{"compound": "Ti diffusion along the Σ11 (332)[1-10] symmetric tilt grain boundary in fcc Al", "method": "r²SCAN", "remark": "this method missed its lab check", "relative energy of substitutional Ti, referenced to the most stable Ti state there [eV]": 0.00, "substitutional titanium–aluminum vacancy pair energy relative to the most stable titanium state there [eV]": 0.52, "relative stability of the Ti interstitial/interstitialcy (energy above the lowest-energy Ti state there) [eV]": 0.55}